Computed values

[r²SCAN] MoV2Sr3O9 (P4/mmm): calculated density = 5.68 g/cc, energy above the convex hull of competing phases = 15 meV/atom, cohesive energy per atom = 5.98 eV per atom, Fermi-level density of states = 0.27 per eV per atom
[r²SCAN] ThPb5K3F17 (P1): calculated density = 6.62 g/cc, energy above the convex hull of competing phases = 18 meV/atom, cohesive energy per atom = 4.48 eV per atom